At the DD-RSH-CAM level, Hf on Zr's site in monoclinic ZrO2 in P21/c shows a shortest Hf–O bond length, q = 0 of 2.05 Å and a Hf displacement from the ideal lattice site, charge state 0 of 0.00 Å.
According to HSE06 hybrid DFT, an adjacent Hf-on-W and O-on-Se substitution pair in suspended monolayer 2H-WSe₂ (remark: such sites, shapes and spins missed their lab check) has a nearest-neighbor Hf–O distance in charge state +1 of 2.08 Å, a Bader charge of the Hf atom in charge state +1 of 2.02 e, a nearest-neighbor O–W distance in charge state +1 of 2.05 Å, a Bader charge of the O atom in charge state +1 of -1.22 e, a nearest-neighbor Hf–O distance in charge state 0 of 2.07 Å and a Bader charge of the Hf atom in charge state 0 of 2.00 e.